clean W(110), reaction HfCl4 → HfCl3* + Cl* at a full inhibitor layer of dichlorodimethylsilane (bound by SiMe2Cl2 → SiC2H6* + 2 Cl*; 2.0 per nm²), less one molecule per cell,, A = 1.48 nm², P = 10 Pa by transition-state theory on r²SCAN+rVV10 (remark: not checked against measurements; from a constrained structure, not a true saddle; the inhibitors move aside, over an unknown barrier; the product can fall back, so it assumes a further step that takes 1 s; with estimated vibrations) → log10 of the net rate per site in s⁻¹, ignoring competing reactions (150 °C) -2.1, log10 of the net rate per site in s⁻¹, ignoring competing reactions (250 °C) -1.6, log10 of the net rate per site in s⁻¹, ignoring competing reactions (350 °C) -1.3
calcium monosilicide [Cmcm, orthorhombic], Si vacancy (V_Si) by PBEsol + dilute-defect thermodynamics with r²SCAN vibrations (remark: the same calculation in r2SCAN missed its lab check on diffusion in compounds) → log10 of the equilibrium concentration per lattice site at 400 °C (stoichiometric crystal) -11.3, log10 of the equilibrium concentration per lattice site at 400 °C (0.2 at.% excess Ca) -2.4, log10 of the equilibrium concentration per lattice site at 400 °C (0.2 at.% excess Si) -16.3
amorphous InGaZnO4 of low density (5.53 g/cm³), H atom (neighbours Ga at 1.62 Å (which has 3 O), Zn at 1.84 Å (4 O); nearest O at 2.70 and 2.71 Å) at an O vacancy holding one H (charge -1; as H on metal; the missing O was bonded to 1 In, 1 Ga and 1 Zn; nearest metals Ga at 1.8 Å, Zn at 1.9 Å, In at 2.6 Å, Ga at 2.8 Å and Ga at 3.4 Å) by DFT (r2SCAN) (remark: such values missed their lab check, which had only other elements; a learned potential made the glass; metals trap two of the electrons, and in HSE06 such forms are almost never as stable as charge +1) → quadrupole coupling C_Q of ²H 0.067 MHz, field-gradient asymmetry η 0.31
pair of neutral Br and La atoms in vacuum, lowest-energy state found, classical scattering from the repulsive branch, as a function of c.m. collision energy by scalar-relativistic ωB97M-V (remark: not checked against measurements) → momentum-transfer cross section (at 100 eV) 5.59 Å², momentum-transfer cross section (at 300 eV) 3.41 Å², momentum-transfer cross section (at 1000 eV) 1.83 Å², momentum-transfer cross section (at 3000 eV) 0.962 Å²
iridium monosilicide [Pnma, orthorhombic], Si self-interstitial (Si_i) by DFT (r2SCAN) (remark: this method missed its lab check on diffusion in compounds; the perfect crystal would probably distort at 0 K; the crystal distorts easily, so it may depend on the cell) → migration barrier (along b) 0.66 eV, migration barrier (along c) 0.66 eV
the gas-phase dissociative electron attachment e⁻ + WO2(NMe2) → WO(NMe2)⁻ + O by PBE0-D3(BJ)//ωB97X-D3(BJ) (remark: not checked against measurements; a ground state's spin is unsure) → thermochemical threshold energy at 0 K 6.37 eV
reactant complex (RC) of the silylation AlCl3(g) + SiH2Cl2(g) → Al(SiHCl2)Cl2(g) + HCl(g), spin multiplicity 1 by r²SCAN-D4//ωB97X-D3(BJ) (remark: not checked against measurements) → enthalpy at 298 K relative to the separated reactants -41.8 kJ/mol
YMoC2 [Pnma], r2SCAN structure, axes b < a < c by r²SCAN + Boltzmann transport with a constant relaxation time (remark: this method missed its lab check on Hall coefficients for a constant mean free path; the mean Hall coefficient's sign depends on the scattering that is assumed) → ordinary weak-field Hall coefficient at 295 K (negative if electron-like) (field along a) 4.20 ×10⁻¹⁰ m³/C, ordinary weak-field Hall coefficient at 295 K (negative if electron-like) (field along b) -2.84 ×10⁻¹⁰ m³/C, ordinary weak-field Hall coefficient at 295 K (negative if electron-like) (field along c) 6.83 ×10⁻¹⁰ m³/C, ordinary weak-field Hall coefficient at 295 K (negative if electron-like) (averaged over directions) 2.73 ×10⁻¹⁰ m³/C
reaction TiCpCl2* → TiCpCl* + Cl* on Si-terminated C49-TiSi2(021) (axes a < c < b) by rev-vdW-DF2 (remark: this method missed its lab check; the surface itself rearranges; a much lower path may exist) → activation barrier from the adsorbed reactant 1.06 eV
the reaction SiHCl3* → SiCl3* + H* on Si-terminated PtSi(011) (axes b < a < c) by RPBE//rev-vdW-DF2 (remark: the reactant is unbound in this method, so this means little) → activation barrier from the adsorbed reactant 0.34 eV
wurtzite ZnO [P63mc], vanadium (V, which isn't a vacancy) on Zn's site, charge +2, spin 1/2, about Cs symmetry, nucleus: Zn with 4 O at 1.94 to 2.10 Å, 3.28 Å from the atom with the most spin, mean of 4 alike by DD-PBE0 on HSE06 geometries (remark: the isotropic part lacks core polarization) → isotropic ⁶⁷Zn hyperfine coupling a 4.42 MHz, axial ⁶⁷Zn hyperfine coupling b (A∥ = a + 2b) 0.32 MHz
OH-terminated amorphous Al2O3 (7.2 OH nm⁻²), reaction O-H* + MoO2Cl2 → O-MoO2Cl* + HCl at a full inhibitor layer of hexafluoroacetylacetone (enol) (bound by Hhfac + OH* → C5HO2F6* + H2O; 2.7 per nm²), less one molecule per cell,, A = 1.11 nm², P = 10 Pa by transition-state theory on rev-vdW-DF2//r²SCAN+rVV10 (remark: not checked against measurements; one patch of a glass that a learned potential made; the slab has a lower form; with estimated vibrations) → log10 of the net rate per site in s⁻¹, ignoring competing reactions (250 °C) -4.4, log10 of the net rate per site in s⁻¹, ignoring competing reactions (400 °C) -4.0, log10 of the net rate per site in s⁻¹, ignoring competing reactions (550 °C) -3.7
amorphous Ga-Zn oxide (Ga:Zn = 5:1), O atom (bonded to 2 Ga and 1 Zn; 2.91 Å from the defect) at an O vacancy holding one H (charge -1; as H on metal; the missing O was bonded to 2 Ga and 2 Zn; nearest metals Ga at 1.4 Å, Ga at 1.7 Å, Ga at 2.1 Å, Ga at 3.0 Å and Ga at 3.6 Å) by DFT (r2SCAN) (remark: such values missed their lab check; a learned potential made the glass; metals trap two of the electrons, and in HSE06 such forms are almost never as stable as charge +1) → quadrupole coupling C_Q of ¹⁷O 4.12 MHz, field-gradient asymmetry η 0.49
O monomer on the bare TiN(111) surface with Ti termination by rev-vdW-DF2 (remark: the program warned about an electronic state) → distance to the nearest Ti atom (at its lowest site) 1.97 Å, height above the clean surface's outermost atom (at its lowest site) 1.15 Å, Bader charge (at its lowest site) -1.24 e, magnitude of its Hirshfeld spin moment (at its lowest site) 0.01 μB
reaction Al(C2H5)(Cp)* → Al(C2H5)* + (Cp)* on Al/Ni-terminated NiAl(110) by rev-vdW-DF2 (remark: this method missed its lab check; no saddle was found on the path) → energy of the proposed path's top above the adsorbed reactant 0.24 eV
an isolated pair of neutral Ti and As atoms, lowest electronic state found, relative to the separate atoms by scalar-relativistic ωB97M-V (remark: not checked against measurements) → interaction energy (0.6 Å apart) 687.3 eV, interaction energy (0.7 Å apart) 415.2 eV, interaction energy (0.8 Å apart) 264.1 eV, interaction energy (0.9 Å apart) 169.8 eV, interaction energy (1 Å apart) 108.9 eV, interaction energy (1.1 Å apart) 69.28 eV